We ran DFT (PBEsol) on an O atom occupying a Cl lattice site in vacancy-ordered double perovskite WCs2Cl6 (1 in 24) (remark: doubtful) and found that its electronic density of states near the Fermi level (within about 0.4 eV) is 0.679 states/eV per atom.
When an In atom occupying a Ge lattice site (next to 1 Ge, 4 Mo, 1 Nb and 4 Si) in MoNbGe2Si2 in Pm (25% In) is calculated with rSCAN, the electronic density of states near the Fermi level (within about 0.4 eV) is 0.463 states/eV per atom.